DFT results

Task: estimate the r2SCAN result for the iron aluminum germanide Fe<sub>2</sub>AlGe in Fm-3m.
Answer: lattice constant a 5.660 Å

Task: estimate the HSE06 result for BaB2PbO6 in R-3.
Answer: lattice constant a 5.094 Å and length of lattice vector c 18.20 Å

Task: estimate the r2SCAN result for O substituting for C in Y2MnAuC in P4/mmm (1 in 6).
Answer: lattice constant a 4.943 Å, length of lattice vector c 3.894 Å, avg. dopant–NN distance (2 neighbors) 1.990 Å and relative change in mean atomic volume -0.567 %

Q: What does r²SCAN+D3(BJ) give for TiSnS<sub>2</sub>Se<sub>2</sub> in P3m1?
A: The lattice constant a is 3.621 Å and the length of lattice vector c is 24.12 Å.

Q: What does r2SCAN give for Bi substituting for Si in Cu2CdSiSe2Te2 in C2 (1 in 5)?
A: The lattice constant a is 8.448 Å, the unit-cell edge length b is 11.56 Å, the length of lattice vector c is 5.977 Å, the avg. dopant–NN distance (4 neighbors) is 2.848 Å and the relative change in mean atomic volume is 2.809 %.

Q: What does r2SCAN give for a substitutional W dopant in Co in Fm-3m (1/27 substitution)?
A: The lattice constant a is 3.531 Å, the avg. dopant–NN distance (12 neighbors) is 2.529 Å and the relative change in mean atomic volume is 1.632 %.

Q: What does r2SCAN give for Zn replacing Al in hafnium aluminum carbide HfAlC<sub>2</sub> in P4/mmm (1/8 substitution)?
A: The lattice constant a is 3.211 Å, the length of lattice vector c is 4.454 Å, the avg. dopant–NN distance (6 neighbors) is 2.334 Å and the relative change in mean atomic volume is 0.635 %.

Task: estimate the r2SCAN result for Ni replacing Pt in MgTiIrPt intermetallic in I-4m2 (1/8 substitution).
Answer: lattice constant a 4.165 Å, length of lattice vector c 6.870 Å, avg. dopant–NN distance (12 neighbors) 2.750 Å and relative change in mean atomic volume -0.747 %